LC-ωPBE-D3(BJ)/SMD//B3LYP-D4 predicts that the aqueous cleavage of the Hf-O bond of Hf(OH)3-OTi(OH)3 (a cluster model of doped or mixed HfO2) by HF (with 3 extra explicit water molecules and 1 M etchant, route where the new group first attaches to the metal) (remark: this method missed its lab check; the metal has fewer neighbors than in many solids, so may react far more easily than its film; the metal may hold too few waters; ωB97M-V's barriers on metals are below measured ones; forms with a further bridge, which can be much lower, were left out) has a Gibbs energy barrier at 25 °C (largest rise from the reactants or any minimum reached first) of 69.7 kJ/mol and a log10 of the Eyring rate per bond in s⁻¹ (25 °C, 1 mol/L of etchant) of 0.6.